Calculated properties

RbAlBr6 (P1, No. 1) by GGA-PBEsol (remark: without LO-TO splitting) → maximum zone-center phonon frequency (no LO-TO splitting) 403 cm⁻¹
LuMoO4Cl (P-1, No. 2) by GGA-PBEsol → frequency of the lowest Γ-point optical mode (negative values denote imaginary frequencies) 60.07 cm⁻¹
Sn3CGe2 (I-4m2, No. 119) by r²SCAN → frequency of the lowest Γ-point optical mode (negative values denote imaginary frequencies) 51.98 cm⁻¹
Rb2InAlS4 (P2/m, No. 10) by optPBE-vdW (remark: without LO-TO splitting) → maximum zone-center phonon frequency (no LO-TO splitting) 328 cm⁻¹
Mg2YN (R-3m, No. 166) by GGA-PBEsol → elastic-constant Debye temperature TD 347.8 K
NaLiSn2Br6 (R3, No. 146) by GGA-PBEsol → elastic-constant Debye temperature TD 119.8 K
delta-AuSn, +1% [0001] uniaxial strain, lateral dimensions fixed by GGA-PBEsol → frequency of the lowest Γ-point optical mode (negative values denote imaginary frequencies) 53.20 cm⁻¹
HgGa4Bi4Te (R3m, No. 160), keeping the HgGa4Sb4Te lattice by HISS → calculated band gap 0.00 eV